First-principles data

We ran HSE06@PBE on the (100) surface of BaCdPF in P4/nmm (4.3 Å film) and found that its ionization energy is 4.11 eV.

We ran PBE+D3(BJ) on a two-dimensional crystal of monoclinic WSSe in Cm, no. 8 (2 monolayers) (remark: doubtful) and found that its ionization energy is 5.09 eV.

We ran rev-vdW-DF2 on a two-dimensional crystal of monoclinic SnHfS4 in P2/m, no. 10 (1 monolayer) and found that its ionization energy is 6.71 eV.

Measurements on CdTe (phase not stated) find an ionisation energy of 5.78 eV (p-type, quoted as hole affinity). When the (10-10) surface of hexagonal CdTe (8.1 Å thin film) is calculated with PBEsol+D3(BJ), the ionization energy is 5.39 eV.

When a two-dimensional crystal of orthorhombic MoSeTe in Pmma, no. 51 (1 monolayer) is calculated with LDA, the ionization energy is 5.23 eV.

As measured, MgO (Fm-3m) has an ionisation energy of 9.1 eV (UPS). When the (110) surface of MgO in F-43m (4.9 Å film) is calculated with GGA-PBE, the ionization energy is 5.19 eV.

We ran PBE0@PBE on the (100) surface of orthorhombic GeSiO4 in Pmn21, no. 31 (4.1 Å thin film) and found that its ionization energy is 8.89 eV.

We ran GGA-PBE on the (111) surface of Si (18.9-Å-thick slab passivated with hydrogen) and found that its ionization energy is 4.73 eV.